First-principles data

At the r2SCAN+D3(BJ)-ATM level, CsVOBr$_{2}$Cl$_{2}$ (No. 5) (remark: doubtful: it includes the strain energy of another functional's geometry) shows a ΔH$_{f}$ of -1.8 eV atom⁻¹.
According to PET-OMat-S (machine-learned potential), Mg4SeTe3 (R3m) has a ΔH$_{f}$ of -1.0 eV atom⁻¹.
At the r²SCAN level, CsSnTe$_{3}$ (No. 2) shows a ΔH$_{f}$ of -0.6 eV atom⁻¹.
According to MACE-MPA-0 (machine-learned potential), Ba$_{3}$NbSn$_{2}$O$_{9}$ (No. 164) has a ΔH$_{f}$ of -2.5 eV atom⁻¹.
Experiment gives ZrPt3 (P63/mmc) a formation enthalpy of -552 kJ/mol, or -1.43 eV/atom (298 K). At the HSE level, L12 ZrPt3 (Pm-3m) shows a ΔH$_{f}$ of -1.2 eV atom⁻¹.
At the r2SCAN+SOC level, YN$_{2}$ (No. 15) shows a ΔH$_{f}$ of -1.0 eV atom⁻¹.
At the DFT-LDA level, InTlSe$_{2}$ (No. 160) shows a ΔH$_{f}$ of -0.4 eV atom⁻¹.
At the HSE level, ordered Ta$_{1.5}$Nb$_{1.5}$Ir (No. 25) (remark: doubtful: it includes the strain energy of another functional's geometry) shows a ΔH$_{f}$ of -0.6 eV atom⁻¹.
According to DFT-LDA, MgZn$_{3}$S$_{2}$Se$_{2}$ (No. 42) has a ΔH$_{f}$ of -0.9 eV atom⁻¹.
At the optPBE-vdW level, PdAu$_{2}$Cu$_{9}$ (No. 164) shows a ΔH$_{f}$ of -0.1 eV atom⁻¹.
At the SevenNet-l3i5 (machine-learned potential) level, NbW$_{2}$ (No. 227) shows a ΔH$_{f}$ of 0.0 eV atom⁻¹.
At the GGA-PBEsol level, RbLiSe (P4/nmm) shows a ΔH$_{f}$ of -1.2 eV atom⁻¹.